DFT results

Compound & Symmetry & Case & Method & Remark & Magnetic moment [μB per atom] & experiment \\
\hline
CrPS4 & - & sheet & LDA & - & 0.50 & - \\
tetragonal Sr2FeTaO6 & P4/mmm, No. 123 & +3% biaxial strain in the (001) plane, other dimensions held & rev-vdW-DF2+U & - & 0.50 & - \\
orthorhombic AgFe2SbTe4 & Aem2, No. 39 & +2.4% biaxial strain in the (001) plane & r2SCAN & doubtful: it relaxed to a cell whose proportions differ from the given one's by over 8% & 0.01 & - \\
tetragonal In2VCl5Br & I4mm, No. 107 & - & r2SCAN & - & 0.11 & - \\
orthorhombic U2TlSe6 & Immm, No. 71 & +2.4% biaxial strain in the (001) plane & PBEsol & doubtful: the k-mesh, or the interpolation on it, may be too coarse & 0.39 & - \\
tetragonal CoPt7 & I4/mmm, No. 139 & - & PBEsol & - & 0.43 & - \\
Mg2NiGaO6 & R3 & -1% biaxial strain in the (0001) plane & vdW-DF2 & - & 0.10 & - \\
orthorhombic Fe11Si & Cmmm, No. 65 & - & PBEsol & - & 1.92 & - \\
tetragonal MnNi6Zn & P4/mmm, No. 123 & - & r2SCAN & - & 0.81 & - \\
FeNi3S4 & P-43m & - & TASK & doubtful & 0.03 & - \\
hexagonal Mn4HgGaC2 & P-6m2, No. 187 & - & PBEsol+SOC & - & 1.05 & - \\
orthorhombic FePbSi & Ima2, No. 46 & - & PBEsol & not the ground state & 0.42 & - \\
orthorhombic Nb6MoCo5 & Immm, No. 71 & - & PBEsol & - & 0.64 & - \\
tetragonal VCo2Al & P4/mmm, No. 123 & - & PBEsol & - & 0.49 & VCo2Al (L21/B2): saturation moment per atom 0.412 μB (at 4.2 or 5 K) \\
tetragonal Co4Rh & I4/m, No. 87 & - & PBEsol & - & 1.49 & - \\
tetragonal HfNbMn2 & P4/mmm, No. 123 & - & r2SCAN & - & 0.73 & - \\
hexagonal U3RuRh2Sn3 & P-6, No. 174 & +0.5% biaxial strain in the (0001) plane & PBEsol & - & 0.61 & - \\
tetragonal CsRbMnCl4Br2 & I-4m2, No. 119 & on the lattice of CsKMnCl4Br2 & revTPSS & - & 0.33 & - \\
TiIn2AlO6 & R3 & -2% biaxial strain in the (0001) plane & LAK & - & 0.10 & - \\
rhombohedral CoAgNi5 & R3m, No. 160 & - & r2SCAN & - & 0.78 & - \\
orthorhombic Mo2InGaO8 & Imm2, No. 44 & +4.5% shear strain between [001] and [010] & PBEsol & - & 0.15 & - \\
tetragonal Ru5CoNi2 & I4/mmm, No. 139 & at 8 GPa & OFR2 & - & 0.22 & - \\
hexagonal MoReS4 & P-6m2, No. 187 & at 1.5 GPa & rev-vdW-DF2 & - & 0.00 & - \\
AgNi2VS4 & P-42m & +2% biaxial strain in the (001) plane & r2SCAN & - & 0.25 & - \\